| Crystal | Space group | Case | Theory | Strain normal to the (10-10) plane [%] |
|---|---|---|---|---|
| In3GaAsSb3 | #160 | +0.8% isotropic strain within the (10-10) plane | DFT (PBEsol) | -0.651 |
| D024 TiPt3 | P63/mmc | +0.5% biaxial strain in the (10-10) plane | r2SCAN meta-GGA | -0.411 |
| Hf5Ga2C3 | #166 | -1.6% isotropic strain within the (10-10) plane | r2SCAN meta-GGA | 0.792 |
| Mg2Sn5S5Se2 | #160 | -0.8% isotropic strain within the (10-10) plane | r2SCAN meta-GGA | 0.754 |
| MgZnSSe | R3m | +1% biaxial strain in the (10-10) plane | DFT (PBEsol) | -0.929 |
| SrZnO2 | R-3m | +1% biaxial strain in the (10-10) plane | HSE06 hybrid DFT | -0.970 |
| ScIn3S6 | R-3 | -1% biaxial strain in the (10-10) plane | r2SCAN meta-GGA | 0.994 |